Simulation summary

Compound  Space group  Theory  Smallest direct bandgap in single-shot GW (G₀W₀) with spin–orbit effects [eV]  Calculated minimum direct gap minus fundamental gap from G0W0 with spin-orbit coupling [eV]
trigonal GaAlN2 (gallium aluminum nitride)  P3m1, no. 156  G₀W₀@r2SCAN (with r2SCAN's spin-orbit coupling added)  4.74  0.00